When a C atom (in CO; bonded to O, and to 3 Pt of the surface) of the adsorbed product of the step Ni(CO)4 → Ni(CO)3* + CO* on adsorbate-free Pt(111) (surface coverage 0.94 nm⁻²) is calculated with PBEsol ΔSCF on r2SCAN+rVV10 geometries (remark: its lab check passed, but had no case like this; the program warned about the relaxation's electronic state; the product may have lower forms), the EB(C 1s) (EF = 0, calibrated to one experimental line) is 285.89 eV.
When the reaction Hf* + 4 F* + 4 iPrOH(g) → Hf vacancy + Hf(OiPr)4(g) + 4 HF(g) at a top Hf atom (originally bonded to 6 F; already out on the surface, 6.3 Å from its lattice site) on surface-fluorinated monoclinic HfO2(-111) (F coverage: 18.3 atoms/nm²) (rebuilt surface structure, A_cell = 1.31 nm²) is calculated with r2SCAN+rVV10 (remark: this method missed its lab check on which materials etch; the surface has many rebuilt forms, and lower ones may exist; the surface is metastable, as it has a lower form), the overall reaction energy per atom removed is 4.37 eV.
When the reaction MoOCl4* → MoCl4* + O* on Si-terminated tetragonal MoSi2(112) precovered with 16.9 Si per nm² (1.24 nm² cell) is calculated with RPBE//rev-vdW-DF2 (remark: the layer has a lower arrangement that the search missed; the surface itself rearranges; counts from the reactant's rearranged layer; only an estimate, as no saddle converged; the clean surface's value is doubtful), the TS energy shift, covered minus clean surface, gas-referenced is 0.01 eV.
When the breakup of surface-bound (CH3)2NNH2 into adsorbed N(CH3)2 and NH2 fragments on the (111) face of iridium already carrying 2.9 CH2CHCH2 per square nanometer (simulation cell of 1.03 nm² in the surface plane) is calculated with harmonic transition-state theory on r2SCAN+rVV10//rev-vdW-DF2 (remark: the same calculation in rev-vdW-DF2 missed its lab check on clean surfaces' barriers; the layer rearranges into a higher form than its reference, and a lower one may exist; any barrier to entering the layer is left out; may be too fast, as any rise to the separated fragments isn't counted), the log10 of the reactive sticking probability at 300 °C, assuming no blocking by the layer is 0.0.
When W diffusion along the coincidence interface of Mo(110) with Si-terminated 3C-SiC(111) (near-coincidence 6:5 cell, rotated through 19.5°, SiC layer under 2.3% and 0.2% in-plane strain) is calculated with RPBE (remark: the same calculation in r2SCAN missed its lab check; an idealized interface), the energy change on segregation from the lowest-energy site in bulk Mo (negative if energetically favourable) is 0.00 eV.
We ran r2SCAN+rVV10 on a gain peak (mostly the umbrella of CH3 bonded to three Ru) in the infrared difference spectrum (after less before, reacting groups only, field normal to the surface, 20 cm-1 line width) of the step SiMe3* → SiMe2* + Me* (earlier: SiMe3(NMe2) dissociates at its bond to NMe2) on adsorbate-free Ru(0001) (lateral cell size 1.0 nm²) (remark: such values missed their lab check in r2SCAN+rVV10; the product may have lower forms) and found that its harmonic vibrational frequency is 1172 cm⁻¹.
We ran harmonic transition-state theory on r2SCAN+rVV10//rev-vdW-DF2 on the reaction Ta((CH3)3CN)(N(CH3)2)3(NH3)* → Ta((CH3)3CN)(N(CH3)2)2(NH3)* + N(CH3)2* on N-terminated ε-TaN(10-11) (remark: the same calculation in rev-vdW-DF2 missed its lab check on barriers) and found that its log10 of the reverse rate coefficient in s⁻¹ per surface site at 300 °C, for unit coverages of the reacting species is -8.6.
We ran PBEsol on HSE06 geometries on Cl on O's site next to Si on Zr's site in monoclinic ZrO2 (P21/c) (charge 0, spin 1/2, on the O site with 3 Zr at a mean 2.09 Å, about C1 symmetry, nucleus: Zr with 7 O at 2.05 to 2.31 Å, 3.3 Å from the atom with the most spin) (remark: hardly checked against measurements for such a metal; this charge is never the stable one; the orbital term is left out, and may be large; the isotropic part lacks core polarization) and found that its b(⁹¹Zr) (axial hf coupling, A∥ = a + 2b) is -1.48 MHz.
When the reaction Co(CO)3(NO)* → Co(CO)2(NO)* + CO* on Al/Co-terminated CoAl(110) precovered with 3.3 C2H5 per nm² (0.91 nm² cell) is calculated with rev-vdW-DF2 (remark: this method missed its lab check on clean surfaces' barriers; the saddle has no imaginary mode on a rigid slab; further bonds break past the saddle), the forward barrier Ea,fwd, referenced to the adsorbed reactant is 0.17 eV and the transition-state energy referenced to the vapour-phase reactant is -2.91 eV.
We ran HSE06 on substitutional W at the Mo site in a freestanding 2H-MoS2 monolayer under a compressive biaxial strain of 2% (remark: not checked against measurements) and found that its formation energy in the neutral charge state with bulk bcc W and bcc Mo as references is 0.18 eV.
We ran optB86b-vdW on r2SCAN geometries on a substitutional Ir impurity at the Nb site (Ir_Nb) in NbAl3 (#139) (chemical-potential range limited by precipitation of the pure elements or by vacancies forming spontaneously, without other compounds as competing phases) (remark: not checked against measurements) and found that its dissolution energy of Ir from bulk Ir (Nb-rich) is 0.50 eV and its dissolution energy of Ir from bulk Ir (Al-rich) is -1.18 eV.
When Si–O bond cleavage in Si(OH)F2-OSiH3 (a cluster model of SiO2) by H3PO4 in aqueous solution (associative pathway, 2 additional explicit waters, etchant concentration 1 mol/L) is calculated with ωB97M-V/SMD//B3LYP-D4 (remark: this method missed its lab check), the gas-phase electronic component of the free-energy barrier at 25 °C is -83.6 kJ mol⁻¹, the implicit solvation contribution to the free energy barrier at 25 °C is 67.2 kJ mol⁻¹, the contribution of the zero-point energy change to the free energy of activation at 25 °C is 8.1 kJ mol⁻¹, the thermal enthalpy term ΔH‡_therm of the Gibbs energy of activation at 25 °C is -0.9 kJ mol⁻¹ and the −TΔS‡ at 25 °C is 56.0 kJ mol⁻¹.
We ran RPBE on a Si dangling bond bonded to two O atoms and one Si atom near the interface between SiO2 and Si(001) in model 2 (0.9 Å into the amorphous SiO2 from interface 1, total charge 0, reaction: Si-F + H2O → Si-OH + HF) (remark: one path at one site in one model; not checked against measurements) and found that its forward activation energy is 1.53 eV.
We ran LAK on r2SCAN geometries on an O atom (bonded to 4 In at 2.12 to 2.34 Å) in indium zinc oxide (amorphous, 2 In per 1 Zn) (defect-free, melt-quenched sample 6) (remark: such values missed their lab check; a learned potential made the glass) and found that its electric quadrupole coupling constant C_Q of the O-17 nucleus is -1.95 MHz.
We ran r2SCAN+rVV10 on rev-vdW-DF2 geometries on an ordered monolayer of the alcohol C8H18O (R-OH → RO* + H*, R = octyl, H* on a surface anion) on clean RuO2(110) (2.55 molecules/nm², 1 per cell) (remark: this kind of calculation missed its lab check; r2SCAN+rVV10's magnetism here may be an artefact; such changes were mostly too negative; without spin, though the layer may be magnetic) and found that its ΔΦ is -0.85 eV.
We ran CCSD(T)//ωB97X-D3(BJ) on the gas-phase ligand-exchange reaction AlH(CH3)2 + SiCl(CH3)3 → AlH(CH3)Cl + Si(CH3)4 (remark: not checked against measurements) and found that its reaction enthalpy ΔHr (298 K) is -58.5 kJ mol⁻¹.
When a pair made of a substitutional Zr impurity at the Hf site and a substitutional La impurity at the Hf site (Zr_Hf–La_Hf) in monoclinic HfO2 (#14) (M_tot = 1 μ_B at q = 0, M_tot = 0 μ_B at q = -1) is calculated with HISS (remark: this method missed its lab check), the (0/-) acceptor level above the valence band is 1.19 eV and the (0/-) acceptor level below the conduction band is 5.39 eV.
We ran optB88-vdW//rev-vdW-DF2 on dissociation of adsorbed Al(CH3CH(CH2)CH3)I into adsorbed AlI and adsorbed CH3CH(CH2)CH3 on Al-terminated D023-ZrAl3(110) (remark: the same calculation in rev-vdW-DF2 missed its lab check) and found that its forward barrier Ea,fwd, referenced to the adsorbed reactant is 0.51 eV.
We ran rev-vdW-DF2//r2SCAN+rVV10 on the reaction SiH3CH3(g) → SiH2CH3* + H* (dissociative adsorption) at two top atoms that face each other across a trough (bare Si and bare Si) on H-terminated Si(110) except at the reaction site (1.25 nm² slab cell) (remark: r2SCAN+rVV10 missed its lab check on barriers) and found that its energy barrier measured from the adsorbed state is 0.04 eV, its transition state energy with respect to the isolated reactants is -0.37 eV, its reverse barrier height Eb,rev is 2.02 eV and its overall barrier height, largest energy difference between any state and a later, higher one is 0.04 eV.
We ran PBEsol on sphalerite-type AlN with Li and Si occupying 2.08% and 4.17% of the cation sublattice, respectively (zero external stress, random alloy modelled by one Al45Si2LiN48 SQS) (remark: not checked against measurements) and found that its relative energy with respect to the wurtzite phase is 52.1 meV per formula unit.
We ran HSE06 on V_O + 2 F near the a-HfO2/a-SiO2 interface (at a depth of 2.7 Å in amorphous HfO2 from interface 1) (remark: one site in one model; a metastable level; involves a charge at which the stack's own anions bond to each other; this method missed its lab check) and found that its thermodynamic transition level ε(+2/+1) relative to the valence band maximum of amorphous HfO2 is 2.42 eV.
We ran optB88-vdW//rev-vdW-DF2 on AlCl3 adsorbed on Al-terminated θ-CuAl2(001) precovered with 2.2 dmap per nm² (1.83 nm² cell, dmap: 1-dimethylamino-2-propoxide) (remark: the same calculation in rev-vdW-DF2 missed its lab check on clean surfaces; the surface itself rearranges; the layer rearranges into a higher form than its reference, and a lower one may exist; the clean surface's cell may differ in width) and found that its shift in adsorption energy vs. the clean surface (positive if weaker) is -0.26 eV.
We ran ωB97M-V//ωB97X-D3(BJ) on the GaF3···CH3SH precursor complex on the gas-phase protolysis pathway to Ga(CH3S)F2 + HF (2S+1 = 1) (remark: not checked against measurements) and found that its ΔH(298 K) relative to separated reactants is -106.8 kJ mol⁻¹.
When the aqueous conversion of [Pt(SO4)(OH)2(H2O)3] (octahedral, singlet, ligand bound by 1 sulfuryl O) to [Pt(HSO4)(OH)3(H2O)2] (octahedral, singlet, ligand bound by 1 sulfuryl O, protonated at sulfuryl O) (balanced by liquid water; ligand, in any protonation state: sulfate) is calculated with PBE0-D3(BJ)/SMD//B3LYP-D4 with no outer waters (remark: not checked against measurements), the standard Gibbs free energy change at 25 °C is 4.1 kJ mol⁻¹.